Calculated properties

Sn4PdPt in No. 123 was studied in HSEsol, where its average DOS within approximately ±0.4 eV of the Fermi level equals 0.304 states/eV per atom. ordered In0.8Al0.2N in No. 160 was studied in HSE06 hybrid DFT, where its computed largest E_g near the Fermi energy equals 0.990 eV and its computed ε(lowest unoccupied) − ε(highest occupied) equals 0.990 eV. Hf2N in No. 164 was studied in r2SCAN meta-GGA, where its cell volume per atom equals 16 Å³/atom. Within DFT (PBEsol), a (0001)-oriented Al4Ir2Mn surface in No. 166 (slab thickness = 13.4 Å) is found to have a magnetization M of 0.4 μB per atom. Within v2-sregTM, the (100) surface of MnCo in Pmma (7.8 Å film) is found to have a computed band gap E_g of 0.0 eV. Br_F (2-fold site) in Ag3FeF7 in No. 65 (14.3% Br doping) was studied in DFT (PBEsol) (remark: not the ground state), where its average DOS within approximately ±0.4 eV of the Fermi level equals 0.544 states/eV per atom, its spin polarisation near the Fermi level equals -48.13 %, its M_tot per cell equals 3.227 μ_B and its maximum site-projected spin moment equals 2.224 μ_B. Within DFT (PBEsol), C_N (next to 6 Al) in Al3Sc2YN6 in No. 164 (1 out of 24) is found to have a lattice constant a of 3.083 Å, a cell parameter along the c axis of 15.02 Å, a mean dopant-site bond length (CN = 6) of 2.131 Å and a volume change per atom of 0.619 %. Within r2SCAN meta-GGA, Pd3Pt4Mn in No. 139 is found to have a magnetization M of 0.7 μB per atom.